a freestanding (110)-oriented rutile TiO2 (P42/mnm) film 6 cation layers thick (2×1 cell, bare, doped with 2 Ga for Ti and 1 O vacancy per 38 Å² cell, dopants in the outermost cation layer) was studied in one-shot HSE06 on r²SCAN+rVV10 orbitals and geometries (remark: not checked against measurements), where its solution energy (taking up β-Ga2O3 and giving off rutile TiO2) equals 0.582 eV per Ga.